rock-salt MgO, Ga-Sc pair (GaMg–ScMg), charge +1, spin 1/2, about C2v symmetry, nucleus: Sc with 6 O at 2.09 to 2.12 Å, part of the defect, 3.07 Å from the atom with the most spin
functional: DD-PBE0 on HSE06 geometries
remark: transition-metal guests' couplings missed their lab check; this charge is never the stable one
⁴⁵Sc isotropic hfc constant: 3.70 MHz
b(⁴⁵Sc) (where A$_{∥}$ = a + 2b): 0.56 MHz

wurtzite AlN, Ca-Sc pair (CaAl–ScAl), charge +1, spin 1, about Cs symmetry, nucleus: Sc with 4 N at 2.02 to 2.08 Å, part of the defect, 4.7 Å from the atom with the most spin
functional: DD-PBE0 on HSE06 geometries
remark: transition-metal guests' couplings missed their lab check
⁴⁵Sc isotropic hfc constant: -0.15 MHz
b(⁴⁵Sc) (where A$_{∥}$ = a + 2b): 0.11 MHz